vdW-DF-C09 run on rhombohedral ordered In1.5Al0.5O3 (R3), neutral H interstitial (H_i), 40-atom cell, from the pure elements (remark: doubtful: it includes the strain energy of another functional's geometry) finished: defect formation enthalpy ΔHf = 0.97 eV
DFT-r2SCAN run on InAl2P3 (Pmm2), neutral P vacancy (site 4 of 4), 24-atom cell, from the pure elements finished: defect formation enthalpy ΔHf = 4.87 eV
PBE+D3(BJ) run on trigonal ordered InSe0.75S0.25 (P3m1), neutral Se-on-S antisite defect (SeS), 32-atom cell, from the pure elements finished: defect formation enthalpy ΔHf = 0.19 eV
DFT-PBEsol run on Ti3TaSi8 (Cm), neutral Si vacancy (site 1 of 6), 24-atom cell, from the pure elements finished: defect formation enthalpy ΔHf = 0.57 eV
DFT-PBEsol run on monoclinic GeSi2N4 (Pm), neutral N vacancy defect (VN) (site 8 of 8), 28-atom cell, from the pure elements (remark: doubtful: it includes the strain energy of another functional's geometry) finished: defect formation enthalpy ΔHf = 3.18 eV
AM05 run on NbPS (Immm), neutral P interstitial, 30-atom cell, from the pure elements (remark: doubtful: it includes the strain energy of another functional's geometry) finished: defect formation enthalpy ΔHf = 2.91 eV
WC run on rhombohedral ordered In0.5Ga0.5AlO3 (R3), neutral In vacancy defect (VIn), 40-atom cell, from the pure elements (remark: doubtful: it includes the strain energy of another functional's geometry) finished: defect formation enthalpy ΔHf = 8.17 eV
MACE-MPA-0 (machine-learned potential) run on TiNiGe (Pnma), neutral H interstitial, 24-atom cell, from the pure elements finished: defect formation enthalpy ΔHf = 0.03 eV
DFT (LDA) run on HfTiS2Se2 (Pm), neutral S vacancy (next to 2 Hf and 1 Ti), 24-atom cell, from the pure elements (remark: doubtful: it includes the strain energy of another functional's geometry) finished: defect formation enthalpy ΔHf = 3.31 eV
PET-OMAD-S (machine-learned potential) run on tetragonal tungsten silicide (I4/mmm), neutral Si vacancy defect (VSi), 27-atom cell, Si-rich finished: defect formation enthalpy ΔHf = 2.27 eV
DFT-PBEsol run on NaGeTaO5 (C2/c), neutral O vacancy (next to 1 Ge and 1 Ta), 32-atom cell, from the pure elements finished: defect formation enthalpy ΔHf = 3.72 eV
PBE+D3(BJ) run on TiTaTe4 (P-3m1), neutral Ta-on-Te antisite (next to 3 Ta), 24-atom cell, from the pure elements finished: defect formation enthalpy ΔHf = 2.81 eV
PET-OMat-S (machine-learned potential) run on MoSi2-type Hf2Cu (I4/mmm), neutral Hf-on-Cu antisite defect (HfCu), under -1% of biaxial strain in the (001) plane, 27-atom cell, Cu-rich finished: defect formation enthalpy ΔHf = 2.38 eV
PET-OMat-S (machine-learned potential) run on cubic diamond (carbon), neutral lattice vacancy (VC), 32-atom cell, from the pure elements finished: defect formation enthalpy ΔHf = 5.34 eV; vs experiment: C (graphite, P63/mmc): vacancy formation energy 7 eV (for C)
DFT-PBEsol run on trigonal ordered ZnS0.75Se0.25 (P3m1), neutral S vacancy defect (VS) (site 3 of 3), 32-atom cell, from the pure elements finished: defect formation enthalpy ΔHf = 3.80 eV
GFN1-xTB (tight binding) run on copper, neutral lattice vacancy (VCu), 27-atom cell, from the pure elements finished: defect formation enthalpy ΔHf = 0.19 eV; vs experiment: Cu (Fm-3m): vacancy formation energy 1.28 eV (monovacancy)